Simulation summary

methylated amorphous SiO2 with 2.8 Si-CH3/nm² and 1.4 OH/nm² (model of SiOCH), butylamine adsorbed, 1.45 nm² supercell, gas pressure 10 Pa
functional: transition-state theory on ωB97M-V//r2SCAN+rVV10
remark: not checked against measurements; one patch of a glass that a learned potential made; the slab may have a lower form
log10 of the equilibrium fractional coverage by the intact molecule, ignoring reactions (250 °C): -4.5

amorphous In-Ga-Zn oxide (In:Ga:Zn = 4:2:3), O atom (bonded to 4 In; 2.99 Å from the defect) at an O vacancy (charge 0; the missing O was bonded to 3 In and 1 Zn; nearest metals In at 1.8 Å, Zn at 1.8 Å, In at 2.5 Å, In at 3.1 Å and Zn at 3.6 Å)
functional: DFT (r2SCAN)
remark: not checked against measurements; a learned potential made the glass; with the core hole its sign may differ
initial-state O 1s binding-energy shift (relative to its element's mean in the defect-free film): 0.19 eV
initial-state O 1s binding-energy shift (relative to the same atom without the defect): 0.07 eV